Simulation summary

orthorhombic perovskite LaScO3 (+1% biaxial strain in the (001) plane) was studied in PBEsol, where its maximum distance from Sc to its first-shell neighbors equals 2.119 Å and its relative change in the (001) interplanar spacing equals -0.848 %.
the Sc-Nb-Ni compound ScNbNi2 [Pm] (+2.4% uniaxial strain along [100]) was studied in PBEsol, where its maximum distance from Sc to its first-shell neighbors equals 2.686 Å and its ⟨ε⊥⟩ equals -0.803 %.
Within PBEsol, ScZrGa2 [Pmmm] (-1% biaxial strain in the (001) plane) is found to have a maximum distance from Sc to its first-shell neighbors of 3.062 Å and a relative change in the (001) interplanar spacing of 1.151 %.
Within PBEsol, ScGe (scandium germanide) [Cmcm] (-1% biaxial strain in the (100) plane) is found to have a maximum distance from Sc to its first-shell neighbors of 3.005 Å and a relative change in the (100) interplanar spacing of 0.752 %.
BiScO3 [Pnma] (-1.5% uniaxial strain along [100]) was studied in PBEsol, where its maximum distance from Sc to its first-shell neighbors equals 2.116 Å and its ⟨ε⊥⟩ equals 0.495 %.
Within r2SCAN, YSc2In2N5 [Imm2] is found to have a maximum distance from Sc to its first-shell neighbors of 2.341 Å.
Sc2AlN3 (scandium aluminum nitride) [Immm] (+1% biaxial strain in the (001) plane) was studied in r2SCAN, where its maximum distance from Sc to its first-shell neighbors equals 2.250 Å and its relative change in the (001) interplanar spacing equals -0.403 %.
ScTaO4 [Pc] (+1% biaxial strain in the (010) plane) was studied in r2SCAN, where its maximum distance from Sc to its first-shell neighbors equals 2.298 Å and its relative change in the (010) interplanar spacing equals -0.685 %.
Sc2GaAlO6 (scandium gallium aluminum oxide) [Cm] (-2% uniaxial strain along [010]) was studied in r2SCAN, where its maximum distance from Sc to its first-shell neighbors equals 2.233 Å and its ⟨ε⊥⟩ equals 0.417 %.
Sc2Al3B3N8 [Pm] (at 8 GPa) was studied in r2SCAN, where its maximum distance from Sc to its first-shell neighbors equals 2.263 Å and its relative volume change equals -3.522 %.
Sc2InAl2N5 (scandium indium aluminum nitride) [Immm] (+3% uniaxial strain along [100]) was studied in r2SCAN, where its maximum distance from Sc to its first-shell neighbors equals 2.327 Å and its ⟨ε⊥⟩ equals -0.568 %.
Within PBE, ScNbGe2 (scandium niobium germanide) [Pmn21] is found to have a maximum distance from Sc to its first-shell neighbors of 3.074 Å.